Calculations on FeSi-type osmium monosilicide with r²SCAN yield a heat of formation of -0.38 eV per atom. In the lab, OsSi (P213) shows a formation enthalpy of -65.2 kJ/mol (298 K).
With HSE06+D3, we obtain for GaSeCl [Pnnm] a heat of formation of -1.00 eV per atom.
With r2SCAN+rVV10, we obtain for C15 Laves phase BaRh2 a heat of formation of -0.16 eV per atom.
Calculations on Mg4V2O9 [P-3c1] with r2SCAN+U yield a heat of formation of -2.74 eV per atom.
With r2SCAN+rVV10, we obtain for MgGa2SiN4 [Pmn21] a heat of formation of -1.06 eV per atom.
With rev-vdW-DF2, we obtain for Sc5Bi4Te [I4/m] a heat of formation of -0.83 eV per atom.
Calculations on ordered W0.25Mo0.75 [Fm-3m] with r²SCAN yield a heat of formation of -0.01 eV per atom.
With r²SCAN, we obtain for La3IrO7 [Cmcm] a heat of formation of -2.86 eV per atom.
With HSE, we obtain for La3AsO7 [Cmcm] a heat of formation of -2.86 eV per atom.
With r²SCAN, we obtain for Zn2OTe [I-42d] a heat of formation of -0.91 eV per atom.
With r²SCAN, we obtain for Bi5Ir2O12 [C2/m] a heat of formation of -1.12 eV per atom.
With r²SCAN, we obtain for Tb2Rh6Si [Fm-3m] a heat of formation of -0.82 eV per atom.